Computed values

r²SCAN predicts that Ca2Au3Si (Cm) has a modulus of rigidity (G) of 31.8 GPa, a modulus of elasticity of 84.0 GPa, a Poisson coefficient of 0.32, a ρ of 9.11 g/cm³, a hydrostatic bulk modulus of 74.9 GPa and an AU of 0.48.

r²SCAN gives Ca2RhSn8 (P4/mmm) an average Bader volume per Ca atom of 14.3 Å3, an average Bader volume per Rh atom of 20.8 Å3 and an average Bader volume per Sn atom of 28.4 Å3.

r²SCAN gives BaPbTeO6 (P312) a K0 of 84 GPa.

r²SCAN+rVV10 predicts that PtZr6Br15 (Im-3m) has an average Pt Bader charge of -2.55 e, an average Zr Bader charge of 2.01 e and an average Br Bader charge of -0.64 e.